1. AgZr5 (P4/mmm, no. 123), H_i[0], 24-atom cell, Ag-rich: PET-MAD-S 1.6 (machine-learned potential) ΔEf -0.80 eV
2. MoZr2Si2 (P4/mbm, no. 127), v_Zr[0], 30-atom cell, from the pure elements: SevenNet-0 (machine-learned potential) ΔEf 3.48 eV
3. Al2Ti6N (Fm-3m, no. 225), v_Al[0], 36-atom cell, from the pure elements: DFT (r2SCAN) ΔEf 3.98 eV
4. YNi2Ga (P63/mmc), neutral Ni-on-Y antisite, 32-atom cell, from the pure elements: PET-OMat-S (machine-learned potential) ΔEf 2.93 eV
5. TiHf2Ge2 (P4/mbm, no. 127), v_Hf[0], 30-atom cell, from the pure elements: hybrid DFT (HSE06) (remark: doubtful: it includes the strain energy of another functional's geometry) ΔEf 3.39 eV
6. Cu9Ag (Cmmm, no. 65), v_Ag[0], 50-atom cell, Cu-rich: DFT (r2SCAN) ΔEf 1.39 eV
7. Ag3Ba5 (Fmmm, no. 69), v_Ag[0] (site 1 of 3), 32-atom cell, Ba-rich: BEEF-vdW (remark: doubtful: it includes the strain energy of another functional's geometry) ΔEf 0.45 eV
8. WMn2Ba3O9 (P-3m1, no. 164), v_Mn[0], 30-atom cell, from the pure elements: DFT (PBEsol) ΔEf 2.90 eV
9. RhMoZrHf (F-43m, no. 216), Rh_Zr[0], 32-atom cell, from the pure elements: DFT (r2SCAN) ΔEf 0.84 eV
10. GaIn2Sc5N8 (Cm, no. 8), v_N[0] (site 6 of 8), 32-atom cell, from the pure elements: DFT (PBEsol) ΔEf 2.43 eV
11. CaBa5 (P4/mmm, no. 123), Ca_i[0], 24-atom cell, Ca-rich: DFT (PBEsol) ΔEf 1.45 eV
12. Nb3Ru (Pm-3n), neutral C interstitial, 32-atom cell, Ru-rich: AM05 (remark: doubtful: it includes the strain energy of another functional's geometry) ΔEf 1.05 eV
13. SnTiS2Se2 (P3m1, no. 156), v_Ti[0] (site 2 of 2), 48-atom cell, from the pure elements: HSE06+D3(BJ) (remark: doubtful: it includes the strain energy of another functional's geometry) ΔEf 6.23 eV
14. Zr3TiN4 (I4/mmm), neutral Zr vacancy (site 1 of 2), 32-atom cell, from the pure elements: DFT (PBEsol) ΔEf 3.84 eV
15. CaPbTi2O6 (Amm2), neutral Ti-on-Ca antisite, 40-atom cell, from the pure elements: DFT (r2SCAN) (remark: doubtful: it includes the strain energy of another functional's geometry) ΔEf 2.73 eV
16. Ga3In3Sc2N8 (P3m1, no. 156), Sc_In[0] (site 3 of 3), 48-atom cell, from the pure elements: hybrid DFT (HSE06) ΔEf -3.82 eV